Task: estimate the RPBE on r2SCAN geometries result for Hf on Nb's site in amorphous Ni60Nb40 (mean over sites) (remark: the same calculation in r2SCAN missed its lab check; a learned potential made the glass; only 2 sites gave a value; sites were chosen for an easy hop of the host's atom).
Answer: activation energy offset from niobium self-diffusion by vacancy hopping (migration energy difference minus vacancy binding energy) -0.43 eV